Calculated properties

formula; symmetry; functional; lightness (L*); CIE 1976 a* coordinate; CIELAB b*; CIELAB chroma C*
Ca2Pt4ZnGe3; P-4m2; r2SCAN meta-GGA; 80; 1; 8; 8
Ga9Sc2Ca; P4/mmm; r2SCAN meta-GGA; 89; -1; 1; 2
Mg3Ga4Al; Pmma; r2SCAN meta-GGA; 93; 2; 0.00; 2
Pd4IrY5; P4/mmm; r2SCAN meta-GGA; 75; 3; 16; 16
Ni2NbTiSi4; P4mm; r2SCAN meta-GGA; 77; -3; 2; 3
Sn6CoY2; Cmmm; r2SCAN meta-GGA; 79; 1; 4; 4
MnCo8; I4/mmm; r2SCAN meta-GGA; 83; 1; 5; 5
AlNi3Mg2; P63/mmc; r2SCAN meta-GGA; 80; 2; 13; 13